We ran DFT-r2SCAN on the point defect Hf_{V} in TaV₂Ge₆ (C222) (1 in 8) and found that its density of states within about 0.4 eV of the Fermi level is 0.408 states/eV per atom.
When Sc₂RuZn₄ (P4/nmm) is calculated with BEEF-vdW, the density of states within about 0.4 eV of the Fermi level is 0.312 states/eV per atom.
When the point defect I_{Se} in Nb₃MnSe₆ (P6₃22) (1 in 24) is calculated with DFT-PBEsol, the density of states within about 0.4 eV of the Fermi level is 0.364 states/eV per atom, the spin polarisation near the Fermi level is 47.48 %, the net spin moment of the cell is 17.54 μB and the largest spin moment on one atom is 3.965 μB.
We ran DFT-r2SCAN on Cu₄Al₇NiO₁₆ (Cmm2) (close pair) (remark: doubtful) and found that its density of states within about 0.4 eV of the Fermi level is 0.270 states/eV per atom, its spin polarisation near the Fermi level is -97.55 %, its net spin moment of the cell is 6 μB and its largest spin moment on one atom is 0.670 μB.
When Co3Zn (P4/mmm) is calculated with DFT-PBEsol, the density of states within about 0.4 eV of the Fermi level is 1.044 states/eV per atom, the spin polarisation near the Fermi level is -57.47 % and the largest spin moment on one atom is 1.678 μB.
We ran vdW-DF-C09 on the point defect Al_{Ga} (site 2 of 2) in Sc₅Ga₃ (C2/m) (1 in 12) and found that its density of states within about 0.4 eV of the Fermi level is 0.975 states/eV per atom.
When Se substituting for P in Nb5B2P (I4/mcm) (12.5% Se) is calculated with DFT-PBEsol, the density of states within about 0.4 eV of the Fermi level is 0.302 states/eV per atom.
We ran rev-vdW-DF2 on ZrTiSn2Se8 (P2) and found that its density of states within about 0.4 eV of the Fermi level is 0.290 states/eV per atom and its energy of mixing from ZrSn3Se8 and ZrTi3Se8 in the P2/m structure is 18.43 meV/atom.
We ran DFT-PBEsol on the point defect Al_{Ta} in alpha-Ta₂C (1 in 18) and found that its density of states within about 0.4 eV of the Fermi level is 0.331 states/eV per atom.
When B substituting for C (next to 6 Hf) in Hf2ZrC2N (P3m1) (5.56% B) is calculated with DFT-HSE06, the density of states within about 0.4 eV of the Fermi level is 0.127 states/eV per atom.
We ran DFT-HSE06 on VNbO₄ (Pbcn) and found that its density of states within about 0.4 eV of the Fermi level is 0.000 states/eV per atom and its largest spin moment on one atom is 1.612 μB.
We ran DFT-r2SCAN on the point defect Mg_{Cu} in Ba₃Cu₂Fe₂O₅Se₂ (Fmmm) (1 in 4) (remark: not the ground state) and found that its density of states within about 0.4 eV of the Fermi level is 0.175 states/eV per atom, its spin polarisation near the Fermi level is -77.50 %, its net spin moment of the cell is 18.87 μB and its largest spin moment on one atom is 3.784 μB.
When Ti₄AlC₂S (P6̄m2) is calculated with DFT-PBEsol, the density of states within about 0.4 eV of the Fermi level is 0.335 states/eV per atom.
We ran rev-vdW-DF2 on Ti₃C₂Si MAX phase and found that its density of states within about 0.4 eV of the Fermi level is 0.307 states/eV per atom.
We ran DFT-HSE06 on the point defect V_{Cu} (q = 0) (4-fold site) in Sr₂IrCu₃Ga₄ (P4̄m2) (30-atom cell) and found that its density of states within about 0.4 eV of the Fermi level is 0.404 states/eV per atom.
When Ba₈RhPtAg₂ (P2/m) is calculated with HSE03, the density of states within about 0.4 eV of the Fermi level is 0.563 states/eV per atom.
We ran DFT-HSE06 on La₂Sn₅ (P2/m) and found that its density of states within about 0.4 eV of the Fermi level is 0.389 states/eV per atom.
We ran DFT-PBEsol on rock-salt YSe (Fm-3m) and found that its density of states within about 0.4 eV of the Fermi level is 0.494 states/eV per atom.
When a neutral C interstitial in Mg2YAg (F-43m) (32-atom cell) is calculated with DFT-r2SCAN, the density of states within about 0.4 eV of the Fermi level is 0.478 states/eV per atom.
When ScHfRuNi (F4̄3m) is calculated with optPBE-vdW, the density of states within about 0.4 eV of the Fermi level is 0.652 states/eV per atom.
When CaCuPtGe₂ (I4̄m2) is calculated with DFT-HSE06, the density of states within about 0.4 eV of the Fermi level is 0.362 states/eV per atom.
When TaW₄Ge₂Si₈ (I4/mmm) is calculated with optB88-vdW, the density of states within about 0.4 eV of the Fermi level is 0.193 states/eV per atom.
We ran DFT-r2SCAN on Fe₇GaN₂ (Fm3̄m) and found that its density of states within about 0.4 eV of the Fermi level is 0.681 states/eV per atom, its spin polarisation near the Fermi level is -68.55 % and its largest spin moment on one atom is 3.146 μB.
We ran SCAN on the point defect La_{Ca} (q = 0) (site 1 of 2) in Ca₃Mg₄La (P4/mmm) (32-atom cell) and found that its density of states within about 0.4 eV of the Fermi level is 0.890 states/eV per atom.